compound, symmetry, system, functional, result
B3 Ir2, #194, no spin, DFT-r2SCAN, formation energy -0.15 eV/atom
C4H2P2OCl4, #113, -, r2SCAN+D4, net magnetic moment 0.00 μB/atom
Li2 Lu1 Sc1 Te4, #164, -, r2SCAN+rVV10, net magnetic moment 0.00 μB/atom
As1 Na1 Sn1, #186, -, DFT-PBE, formation energy -0.33 eV/atom
Al1 Os2 Sc3, #123, -, DFT-r2SCAN, bulk modulus 130 GPa
BeCN2, I-42d, no spin, DFT-r2SCAN, calculated band gap 4.89 eV
Mn2SeS, P-6m2, -, DFT-HSE06, calculated band gap 2.03 eV
Cu4FeGe2S7, C2, -, DFT-r2SCAN, net magnetic moment 0.00 μB/atom